compound  space group  method  magnetic moment [μB per atom]
TaGdSi  P4/nmm, No. 129  DFT-r2SCAN  2.57
Sn$_{4}$CaTe$_{5}$  I4/m, No. 87  r2SCAN+rVV10  0.00
BiYTe$_{3}$  R3m, No. 160  r2SCAN+D4  0.00
NbGe2  P6222  revTPSS  0.00
SnNa$_{2}$F$_{6}$  P4$_{2}$/mnm, No. 136  DFT-HSE06  0.00
BiLa$_{2}$O$_{5}$  P2$_{1}$/c, No. 14  DFT-HSE06  0.00
Ag$_{2}$BaO$_{4}$  I4$_{1}$/a, No. 88  r2SCAN+U  0.00
Cu15Si4-type Li$_{15}$Ge$_{4}$  -  DFT-r2SCAN  0.00